A surface Cu atom (bonded to 8 Cu, and to C of the adsorbate; level with the adsorbate-free surface's top heavy atom; one of 4 alike) beside reacted W(CO)6 (split into C5O5W (on Cu) and CO (on Cu)) on adsorbate-free Cu (100) facet (adsorbate coverage of 0.99 per nm²) was studied in r2SCAN on r2SCAN+rVV10 geometries (remark: other products may be lower), where its ground-state Bader charge of Cu equals 0.12 e and its net Bader charge of the core-ionized copper atom, core-hole charge included equals 0.58 e.